| Crystal | Space group | Case | experiment | Method | Remark | ΔEf [eV/atom] |
|---|---|---|---|---|---|---|
| InBP2 | P-4m2 | - | - | PBE | - | 0.0 |
| BiSnIn4Au6 | C2/m, No. 12 | - | - | PBE | - | -0.1 |
| ZnCa3O4 | Imm2, No. 44 | - | - | PBE | - | -2.5 |
| Pd14Co6Sb7 | R-3, No. 148 | - | - | PBE | - | -0.2 |
| ZnMgO2 | C2/m, No. 12 | - | - | PBE | - | -2.0 |
| BiFeSbTe4 | - | 2D form | - | SevenNet-l3i5 (machine-learned potential) | - | -0.1 |
| Nb3Ta2P5 | Immm, No. 71 | - | - | r²SCAN | - | -0.6 |
| SnZnTe2 | R-3m | - | - | PBE | doubtful: it includes the strain energy of another functional's geometry | -0.2 |
| ZrFe2SrO6 | R32, No. 155 | - | - | r²SCAN | doubtful: it includes the strain energy of another functional's geometry | -2.4 |
| 4Hb-TaSe2 | P63/mmc | - | - | MACE-MPA-0 (machine-learned potential) | doubtful: it includes the strain energy of another functional's geometry | -0.8 |
| Sn2Ru3Mn3 | P4mm, No. 99 | - | - | r²SCAN | doubtful: it includes the strain energy of another functional's geometry | 0.1 |
| Ta2LuLaO8 | C2, No. 5 | - | - | PBE | - | -3.3 |
| ZnCdO2 | P-4m2, No. 115 | - | - | LDA | - | -1.3 |
| SnAgAuPd | R-3m, No. 166 | - | - | PBEsol | doubtful: it includes the strain energy of another functional's geometry | -0.2 |
| Ni3PtGe2Si2 | Pm, No. 6 | - | - | LDA | - | -0.5 |
| SiGe3 | Cm, No. 8 | - | - | PBEsol | - | 0.0 |
| Mn4H5 | P-42m, No. 111 | - | - | PET-OMat-S (machine-learned potential) | - | 0.0 |
| Sr5Cl2Br8 | P4/n | - | - | PBEsol | - | -2.4 |
| orthorhombic tridymite (silicon(IV) oxide) | C222_1, No. 20 | - | SiO2 (α-quartz, P3121): formation enthalpy = -217 kcal/mol (298 K) | PBE+D3(BJ) | - | -2.7 |
| NiCoOsSi6 | Imm2, No. 44 | - | - | MS2 | doubtful: it includes the strain energy of another functional's geometry | -0.2 |
| Ge8SSe3Te4 | Pm, No. 6 | - | - | LDA | doubtful: it includes the strain energy of another functional's geometry | -0.1 |
| Gd2O3 | Ia-3 | - | formation enthalpy = -433.9 kcal/mol, or -3.763 eV/atom (body-centred cubic, 298.15 K) | PBEsol | - | -3.5 |
| AlGaIn2Se6 | R3, No. 146 | - | - | SevenNet-l3i5 (machine-learned potential) | - | -0.5 |
| Al2NiRh | C2/m, No. 12 | - | - | r²SCAN | - | -0.6 |